Calculated properties

Within PBEsol+DMFT, D022 VPt3 in I4/mmm is found to have a maximum long-time d-shell magnetic moment in the paramagnetic phase of 0.652 μB and a max. d-shell μ_inst of 1.970 μB.